DFT results

rSCAN gives a (001) slab of LiZn (Fd-3m) (t_film = 8.9 Å) (remark: doubtful: it includes the strain energy of another functional's geometry) a surface energy σ of 0.88 J m-2. PBE gives the (001) surface of Si2C (Fd-3m) (6.1 Å film) (remark: doubtful: it includes the strain energy of another functional's geometry) a surface energy σ of 0.66 J m-2. PBE predicts that the (001) surface of galena (PbS) (Fm-3m) (5.9 Å film) (remark: doubtful: it includes the strain energy of another functional's geometry) has a surface energy σ of 0.13 J m-2. PET-OMat-S (machine-learned potential) gives a (001) slab of MnP-type RhGe (t_film = 12.9 Å) a surface energy σ of 1.38 J m-2.